First-principles data

Al$_2$AuSc [Cmcm, No. 63] by r2SCAN+rVV10 => net moment 0.00 μB/atom